Simulation summary

- amorphous HfO2 with 6.7×10¹⁴ OH/cm², reaction MoCl5 → MoCl4* + Cl* at a full inhibitor layer of acetic acid (bound by AcOH + OH* → C2H3O2* + H2O; 6.7 per nm²), 1.19 nm² cell: rev-vdW-DF2//r²SCAN+rVV10 (remark: not checked against measurements; from a constrained structure, not a true saddle; one patch of a glass that a learned potential made) transition-state energy (relative to the separated reactants) 3.81 eV, activation barrier (from the adsorbed state) 4.99 eV, shift of the transition-state energy by the inhibitor (inhibited less uninhibited surface, each at its best site) 5.97 eV
- a-Si3N4 surface bearing 4.3 NH2 groups and 4.3 NH groups per nm², reaction [C2F3O2]* + HfCp(NMe2)3 → NMe2* + [C2F3O2]Hf(C5H5)(NMe2)2 (HfCp(NMe2)3 = (cyclopentadienyl)tris(dimethylamido)hafnium) at a full inhibitor layer of CF3COOH (bound by CF3COOH + NH2* → C2O2F3* + NH3; 3.4 per nm²), 1.16 nm² cell: r²SCAN+rVV10 (remark: not checked against measurements; a higher saddle may lie on the way; its edge-sharing tetrahedra may be unusually reactive; one patch of a glass that a learned potential made; the slab has a lower form) transition-state energy (relative to the separated reactants) 2.11 eV, activation barrier (from the adsorbed state) 2.96 eV
- HfSiO4 glass, reaction Si-O + H2 → Si-H + H-O of one molecule with one Si-O bond, lowest found in a search over such bonds: r²SCAN on r²SCAN+rVV10 geometries (remark: barely checked against measurements; a learned potential made the glass; probably about 0.2 eV too low, to judge by coupled cluster on molecules; the search is unsure in glasses with a metal; the attacked bond doesn't fully break) transition-state energy (relative to the free gas and the empty glass) 1.58 eV
- amorphous SiO2 with 4.1 OH per nm², reaction O-[C3H9Si]* + HfI4 → O-HfI3* + [C3H9Si]I at a full inhibitor layer of (dimethylamino)trimethylsilane (bound by SiMe3(NMe2) + H* → SiC3H9* + C2H7N; 2.8 per nm²), 1.45 nm² cell: optB88-vdW//r²SCAN+rVV10 (remark: not checked against measurements; one patch of a glass that a learned potential made; the slab has a lower form) transition-state energy (relative to the separated reactants) 1.43 eV, activation barrier (from the adsorbed state) 2.06 eV, reaction energy (from the separated reactants to the adsorbed products) -0.21 eV, reaction energy (from the separated reactants to the separated products) -0.31 eV
- monoclinic ZrO2(-111), hydroxylated (4.5 bridging OH per nm²), reaction [C4H10O3P]H* + MoO2Cl2 → [C4H10O3P]MoO2Cl* + HCl at a full inhibitor layer of butylphosphonic acid (bound by BuPO3H2 + OH* → PC4H10O3* + H2O; 4.5 per nm²), 1.33 nm² cell: r²SCAN+rVV10 (remark: not checked against measurements; an unconfirmed saddle; the reference layer relaxed to a lower form) transition-state energy (relative to the separated reactants) 0.24 eV, activation barrier (from the adsorbed state) 0.77 eV
- bare TiN(100), reaction RuCp2 → C10H9Ru* + H* (by C-H scission, with the H going to the surface's N; RuCp2 = bis(cyclopentadienyl)ruthenium) at a full inhibitor layer of pyridine (bound by pyridine → C5H4N* + ½ H2; 4.5 per nm²), less one molecule per cell,, 1.78 nm² cell: optB88-vdW//r²SCAN+rVV10 (remark: not checked against measurements; a higher saddle may lie on the way; an unconfirmed saddle; other bonds change too; the inhibitors move aside, over an unknown barrier) transition-state energy (relative to the separated reactants) 1.52 eV, activation barrier (from the adsorbed state) 2.25 eV, shift of the transition-state energy by the inhibitor (inhibited less uninhibited surface, each at its best site) 1.22 eV
- clean (111) facet of Cu, reaction [CH3O3S]* + HfCl4 → Cl* + [CH3O3S]HfCl3* at a full inhibitor layer of methanesulfonic acid (bound by MeSO3H → CH3SO3* + ½ H2; 5.4 per nm²), 1.48 nm² cell: optB88-vdW//r²SCAN+rVV10 (remark: not checked against measurements; the reference layer relaxed to a lower form) transition-state energy (relative to the separated reactants) 0.21 eV, activation barrier (from the adsorbed state) 1.32 eV, reaction energy (from the separated reactants to the adsorbed products) -1.57 eV
- organosilica glass (SiCOH) with Si:CH3 = 3:2 (model composition Si27C18O45H54), reaction Si-CH3 + H2O → Si-OH + CH4 of one molecule with one Si-CH3 bond, lowest found in a search over such bonds: r²SCAN+rVV10 (remark: barely checked against measurements; the glass is a bond-switching model; probably about 0.2 eV too low, to judge by coupled cluster on molecules) transition-state energy (relative to the free gas and the empty glass) 1.52 eV
- TiO2 glass, reaction Ti-O + H2 → Ti-H + H-O of one molecule with one Ti-O bond, at one 1.92 Å bond picked as typical, with the attacked Ti bonded to 6 O, and the leaving O to 3 Ti at angles of 102° and 160° to the bond: r²SCAN on r²SCAN+rVV10 geometries (remark: barely checked against measurements; a learned potential made the glass; probably about 0.2 eV too low, to judge by coupled cluster on molecules; the search is unsure in glasses with a metal; reducing the cations instead may be far more favourable; the attacked bond doesn't fully break) transition-state energy (relative to the free gas and the empty glass) 2.30 eV, activation barrier (from the molecule's lowest state beside the bond) 1.81 eV
- Si44N62H26 model of a-SiN:H with 20% hydrogen content, reaction Si-H + HBr → Si-Br + H2 of one molecule with one Si-H bond, at one 1.48 Å bond picked as typical, with the attacked Si bonded to 2 H and 2 N, and the leaving H to 1 Si: PBE0-D3(BJ) on r²SCAN+rVV10 geometries (remark: barely checked against measurements; the glass is a bond-switching model; other bonds change too; probably about 0.2 eV too low, to judge by coupled cluster on molecules) transition-state energy (relative to the free gas and the empty glass) 1.59 eV, activation barrier (from the molecule's lowest state beside the bond) 0.16 eV
- clean (0001) facet of Ru, reaction CoCp(CO)2 → C7H4CoO2* + H* (by C-H scission; CoCp(CO)2 = dicarbonyl(cyclopentadienyl)cobalt) at a full inhibitor layer of bis(dimethylamino)dimethylsilane (bound by SiMe2(NMe2)2 → SiC6H17N2* + ½ H2; 1.9 per nm²), 1.57 nm² cell: r²SCAN+rVV10 (remark: not checked against measurements; an unconfirmed saddle; the inhibitors move aside, over an unknown barrier) transition-state energy (relative to the separated reactants) 0.57 eV, activation barrier (from the adsorbed state) 1.11 eV, shift of the transition-state energy by the inhibitor (inhibited less uninhibited surface, each at its best site) 3.79 eV
- clean (0001) facet of Co, reaction HfCp(NMe2)3 → Hf(NMe2)3* + C5H5* (HfCp(NMe2)3 = (cyclopentadienyl)tris(dimethylamido)hafnium), 0.84 nm² cell: rev-vdW-DF2//r²SCAN+rVV10 (remark: r2SCAN+rVV10 missed its lab check on barriers; from a constrained structure, not a true saddle) transition-state energy (relative to the separated reactants) -0.92 eV
- amorphous Al2O3 with 7.2 OH per nm², reaction [C6H5S]* + MoO2Cl2 → Cl* + [C6H5S]MoO2Cl at a full inhibitor layer of benzenethiol (bound by PhSH + OH* → C6H5S* + H2O; 2.7 per nm²), less one molecule per cell,, 1.11 nm² cell: HSE06-D3(BJ)//r²SCAN+rVV10 (remark: not checked against measurements; from a constrained structure, not a true saddle; one patch of a glass that a learned potential made; the slab has a lower form; the true top may be higher) transition-state energy (relative to the separated reactants) -0.68 eV, activation barrier (from the adsorbed state) 0.75 eV
- AlN glass, reaction Al-N + NH3 → Al-NH2 + H-N of one molecule with one Al-N bond, at one 2.06 Å bond picked for a low transition state, with the attacked Al bonded to 5 N, and the leaving N to 4 Al at angles of 99°, 116° and 137° to the bond: PBE0-D3(BJ) on r²SCAN+rVV10 geometries (remark: barely checked against measurements; a learned potential made the glass; other bonds change too; probably about 0.2 eV too low, to judge by coupled cluster on molecules; the search is unsure in glasses with a metal) transition-state energy (relative to the free gas and the empty glass) 0.35 eV
- Cl-covered Si(001)-2×1, reaction SiH2(g) + Cl* → SiH2Cl* (insertion in a surface bond) at a surface Ge atom next to Si, 2.36 nm² cell: RPBE//r²SCAN+rVV10 (remark: not checked against measurements; a higher saddle may lie on the way; a lower path may exist; a structure isn't fully relaxed) transition-state energy (relative to the separated reactants) -0.11 eV
- wz-CoO(0001) with 5.7 bridging OH nm⁻², as a model of the native oxide on cobalt, reaction O-H* + Hf(OiPr)4 → O-Hf(OiPr)3* + iPrOH (Hf(OiPr)4 = tetraisopropoxohafnium), 1.40 nm² cell: rev-vdW-DF2//r²SCAN+rVV10 (remark: r2SCAN+rVV10 missed its lab check on barriers; this method nearly closes the oxide's gap) transition-state energy (relative to the separated reactants) -1.97 eV